Computed values

rhombohedral Al2GaO6Sc in R3, rhombohedral, ordered R3 structure with 75% unlike-atom pairs by DFT (PBEsol) → total energy with respect to the R3 configuration with 100% unlike-atom pairs 11.65 meV/atom
rhombohedral ordered In0.5GaAl0.5O3 in R3, rhombohedral, ordered R3 structure with 46% unlike-atom pairs by PBEsol+D3 (remark: doubtful: it includes the strain energy of another functional's geometry) → total energy with respect to the R3 configuration with 100% unlike-atom pairs 30.41 meV/atom
rhombohedral ordered LiTa0.5Nb0.5O3 in R3, rhombohedral, ordered R3 structure with 77% unlike-atom pairs by MACE-MPA-0 (machine-learned potential) → total energy with respect to the R3 configuration with 100% unlike-atom pairs 47.62 meV/atom
rhombohedral LuO6ScY2 in R3, rhombohedral, ordered R3 structure with 54% unlike-atom pairs by HSEsol (remark: doubtful: it includes the strain energy of another functional's geometry) → total energy with respect to the R3 configuration with 100% unlike-atom pairs 6.776 meV/atom
YGaAl2O6 in R32, R3 order with 75% unlike pairs by DFT (r2SCAN) (remark: doubtful: it includes the strain energy of another functional's geometry) → total energy with respect to the R3 configuration with 100% unlike-atom pairs 17.33 meV/atom
rhombohedral ordered ScIn0.5Ga0.5O3 in R3, rhombohedral, ordered R3 structure with 75% unlike-atom pairs by DFT (PBE) → total energy with respect to the R3 configuration with 100% unlike-atom pairs -5.421 meV/atom